First-principles data

Compound, Symmetry, System, Functional, Remark, Result
beta-trisilicon tetranitride, -, "C_Si-V_N associate, charge +3, on the N site with 3 Si at 1.73 Å, atom: N with 1 C at 1.40 Å and 2 Si at 1.82 to 1.84 Å, 1.4 Å from the defect", r2SCAN ΔSCF, such values missed their lab check, "N 1s binding energy shift with respect to the corresponding site in the pristine bulk 2.64 eV; N 1s binding energy minus its site-averaged value in the defect-free lattice 2.74 eV; N 1s BE shift due to initial-state effects, relative to the same lattice site in the pristine bulk 2.85 eV; final-state contribution to the N 1s core-level shift relative to the same site in the perfect crystal -0.21 eV"
OH-terminated α-cristobalite SiO2(101) bearing 4.9 single Si–OH groups per square nanometer, -, "N atom (in C8H22HfN3; bonded to 2 C and Hf; one of 2 alike) of the adsorbed product of the step O-Hf(NEt2)3* + NH3 → O-Hf(NH2)(NEt2)2* + HNEt2 (earlier: Hf(NEt2)4 binds at O-H and loses NEt2 as HNEt2), adsorbate coverage of 0.61 per nm²", HSE06 ΔSCF on r2SCAN+rVV10 geometries, not checked against measurements; the product may have lower forms, core-level N 1s binding-energy shift (relative to N bonded to 2 C and Hf in gaseous Hf(NEt2)4) 0.22 eV
amorphous HfO2 surface with OH at an areal density of 6.7 nm⁻², -, "N atom (bonded to 2 C, and to Hf of the surface) of intact adsorbed imidazole, adsorbate coverage of 0.84 per nm²", HSE06 ΔSCF on r2SCAN+rVV10 geometries, "not checked against measurements; one small patch, and a learned potential made the glass", core-level N 1s binding-energy shift (relative to N bonded to 2 C in gaseous imidazole) -0.29 eV
elemental silicon, -, "As_Si-N_i associate, charge 0, atom: N with 3 Si at 1.71 to 1.80 Å, part of the defect", HSE06 ΔSCF on r2SCAN geometries, such values missed their lab check; one k-point can split like atoms by about 0.3 eV, N 1s XPS chemical shift vs. N on the Si site (q = -1) -0.65 eV
Ru(0001) surface with a 1/4 ML p(2×2) oxygen adlayer in hcp hollow sites, -, "N atom (bonded to 3 C, and to Ru of the surface) of intact adsorbed NMe3, adsorbate coverage of 0.99 per nm²", RPBE ΔSCF on r2SCAN+rVV10 geometries, not checked against measurements, "core-level N 1s binding-energy shift (relative to N bonded to 3 C in gaseous NMe3, after adding the adsorbate-free surface's work function) 0.10 eV"
wurtzite AlN, P63mc, "interstitial C, charge -2, atom: N with 1 C at 1.54 Å and 3 Al at 1.76 to 1.90 Å, 1.5 Å from the defect", HSE06 ΔSCF on r2SCAN geometries, such values missed their lab check, N 1s XPS chemical shift relative to the defect-free host -2.24 eV
beta-gallium sesquioxide, -, "N_O defect, charge +1, on the O site with 3 Ga at 1.84 to 1.94 Å, atom: N with 1 O at 1.56 Å and 3 Ga at 1.96 to 2.04 Å, part of the defect", HSE06 ΔSCF on r2SCAN geometries, such values missed their lab check, N 1s XPS chemical shift vs. N on the O site (q = -1) 4.22 eV
bare MgO(100), -, "N atom (bonded to 2 H and N, and to Mg of the surface; one of 2 alike) of intact adsorbed N2H4, coverage 0.71 per nm²", PBEsol ΔSCF on r2SCAN+rVV10 geometries, not checked against measurements, N 1s core-level shift (CLS) from the line of N with bonds to 2 H and to N in gas-phase N2H4 -0.26 eV
clean surface of InGaZnO4 in the amorphous phase, -, "N atom (bonded to 3 C and In) of intact adsorbed (3-dimethylaminopropyl)dimethylindium, adsorbate coverage of 0.86 per nm²", HSE06 ΔSCF on r2SCAN+rVV10 geometries, "not checked against measurements; one small patch, and a learned potential made the glass; partly dissociated, with a bond stretched by over 18%; at best metastable, as a reacted form is lower", core-level N 1s binding-energy shift (relative to N bonded to 3 C and In in gaseous InMe2(dmp)) 1.23 eV
Si3N4 on Si(001), -, N atom (bonded to 4 Si at 1.78 to 1.98 Å; 3.0 Å from the defect's centre; 1.8 Å into the amorphous Si3N4 from the interface) at an N vacancy (charge 0; spin moment 1 μB; 3.3 Å into the amorphous Si3N4 from the interface) in a stack, PBEsol ΔSCF on HSE06 geometries, atoms' shifts narrowly missed their lab check; one small model of the interface; the mean of any spin-split line, N 1s BE shift vs. the same atom without the defect -0.14 eV
gallium mononitride, -, "N_i-N_i associate, charge 0, atom: N with 4 Ga at 1.86 to 2.03 Å, 2.5 Å from the defect", r2SCAN ΔSCF, such values missed their lab check, N 1s XPS chemical shift relative to the defect-free host -0.50 eV; N 1s initial-state CLS vs. defect-free bulk -0.51 eV; core-hole screening component of the nitrogen 1s XPS chemical shift vs. the defect-free crystal 0.01 eV
bare C54-TiSi2(001), -, "N atom (bonded to 2 C, and to Si and Ti of the surface) of intact adsorbed pyridine, coverage 0.64 per nm²", RPBE ΔSCF on r2SCAN+rVV10 geometries, "not checked against measurements; the thin slab distorts; the surface is metastable, as it has a lower form", "core-level N 1s binding-energy shift (relative to N bonded to 2 C in gaseous pyridine, after adding the adsorbate-free surface's work function) -2.05 eV"
bare W(110) slab, -, "N atom (in C2H6N; bonded to 2 C, and to 2 W of the surface) of the adsorbed product of the step Hf(NMe2)4 → Hf(NMe2)3* + NMe2*, adsorbate coverage of 0.88 per nm²", RPBE ΔSCF on r2SCAN+rVV10 geometries, not checked against measurements; the product may have lower forms, "N 1s core-level shift (CLS) referenced to N with 2 C and one Hf as neighbors in the free Hf(NMe2)4 molecule, with the adsorbate-free substrate's work function added 0.46 eV"
hydroxylated anatase TiO2(001) at a terminal OH coverage of 4.7 nm⁻², -, "N atom (in C4H12N, which has no bond to the surface; bonded to 3 H and C; donating 2 H bonds to O) of reacted BuNH2 (turned into C4H12N (with H from the slab, with no bond to the surface)), adsorbate coverage of 0.78 per nm²", PBEsol ΔSCF on r2SCAN+rVV10 geometries, not checked against measurements; the real surface's full reconstruction is left out; other products may be lower, core-level N 1s binding-energy shift (relative to N bonded to 2 H and C in gaseous BuNH2) 2.36 eV
a-Al2O3 (7.2 F/nm²), -, "N atom (bonded to H and 2 C, and to Al of the surface) of intact adsorbed HNMe2, adsorbate coverage of 0.90 per nm²", PBEsol ΔSCF on r2SCAN+rVV10 geometries, "not checked against measurements; one small patch, and a learned potential made the glass; the surface is metastable, as it has a lower form", core-level N 1s binding-energy shift (relative to N bonded to H and 2 C in gaseous HNMe2) 2.31 eV
clean RuAl(110) slab, -, "N atom (bonded to H and 2 Si) of intact adsorbed SiMe3(NHSiMe3), adsorbate coverage of 1.00 per nm²", RPBE ΔSCF on r2SCAN+rVV10 geometries, "not checked against measurements; at best metastable, as a reacted form is lower", "core-level N 1s binding-energy shift (relative to N bonded to H and 2 Si in gaseous SiMe3(NHSiMe3), after adding the adsorbate-free surface's work function) -0.68 eV"
SiO2/Si3N4 stack, -, N atom (bonded to 4 Si at 1.74 to 2.02 Å; 2.4 Å from the defect's centre; 6.1 Å into the amorphous Si3N4 from the interface) at an N vacancy (charge -3; 4.6 Å into the amorphous Si3N4 from the interface) in a stack, HSE06 ΔSCF, atoms' shifts narrowly missed their lab check; one small model of the interface; atoms move off their sites, N 1s core-level shift with respect to the mean binding energy in the interior of a-Si3N4 without the defect -1.88 eV
2H-tungsten(IV) sulfide, P63/mmc, "C_S-N_S associate, 2H polytype, at the measured lattice, charge -1, atom: N with 1 C at 1.68 Å and 3 W at 2.04 Å, part of the defect", PBEsol ΔSCF on r2SCAN geometries, such values missed their lab check, N 1s XPS chemical shift vs. N on the S site (q = -1) 1.24 eV
bare Ir(111) slab, -, "N atom (in C3H9AlN; bonded to 3 C and Al) of reacted AlH3(NMe3) (split into C3H9AlN (on Ir) and 3 × H (on Ir)), adsorbate coverage of 0.98 per nm²", RPBE ΔSCF on r2SCAN+rVV10 geometries, not checked against measurements; other products may be lower; the hole is probably overscreened in this small cell, "core-level N 1s binding-energy shift (relative to N bonded to 3 C and Al in gaseous AlH3(NMe3), after adding the adsorbate-free surface's work function) 1.20 eV"
bare Cu(111) slab, -, "N atom (in N2; bonded to N, and to Cu of the surface) of reacted N2O (split into N2 (on Cu) and O (on Cu)), adsorbate coverage of 1.14 per nm²", RPBE ΔSCF on r2SCAN+rVV10 geometries, not checked against measurements; other products may be lower, "core-level N 1s binding-energy shift (relative to N bonded to N and O in gaseous N2O, after adding the adsorbate-free surface's work function) -7.16 eV"
Al0.25Ga0.75N/Si3N4 heterostructure formed on the polar surfaces of Al0.25Ga0.75N, -, N atom (bonded to 3 Si at 1.68 to 1.71 Å; 3.6 Å into the amorphous Si3N4 from the interface at the N face (000-1) of Al0.25Ga0.75N) in a stack, PBEsol ΔSCF on HSE06 geometries, atoms' shifts narrowly missed their lab check; one small model of the interface; includes this model's interface dipole, N 1s CLS vs. mean BE inside Al0.25Ga0.75N -0.15 eV; initial-state (IS) term of the N 1s core-level shift (CLS) with the mean line inside the Al0.25Ga0.75N set to zero -0.96 eV; final-state (relaxation) component of the N 1s chemical shift referenced to the mean peak position inside the Al0.25Ga0.75N 0.81 eV
gallium monoarsenide, -, "N_As-Si_Ga associate, charge -1, atom: N with 1 Si at 1.72 Å and 2 Ga at 1.96 to 1.97 Å, part of the defect", HSE06 ΔSCF on r2SCAN geometries, such values missed their lab check; one k-point can split like atoms by about 0.3 eV, N 1s XPS chemical shift vs. N on the As site (q = 0) -1.22 eV
amorphous HfO2 between TiN(001) electrodes with 5.2 more O per nm², -, N atom (bonded to 1 N at 1.38 Å and 3 Ti at 2.10 to 2.25 Å; bonded to the added N; in the electrode's outer plane) at interstitial N (1.2 Å outside the electrode's outer plane) in a stack, PBEsol ΔSCF on r2SCAN geometries, "atoms' shifts narrowly missed their lab check; one small model of the interface; the stack has a lower, rebuilt form; includes a wider rearrangement of the stack", "N 1s BE shift vs. the same atom without the defect 1.32 eV; N 1s chemical shift due to initial-state effects, relative to the same atom in the defect-free system 1.16 eV; final-state term of ΔE_B(N 1s) relative to the same atom in the defect-free model 0.16 eV"
Si4O5N2 on Si(001), -, N atom (bonded to 1 H at 1.05 Å and 3 Si at 1.84 to 1.89 Å; bonded to the added H; 0.1 Å into the amorphous Si4O5N2 from the interface) at interstitial H (charge +1; at the interface) in a stack, r2SCAN ΔSCF on HSE06 geometries, atoms' shifts narrowly missed their lab check; one small model of the interface, N 1s core-level shift with respect to the mean binding energy in the interior of a-Si4O5N2 without the defect 1.61 eV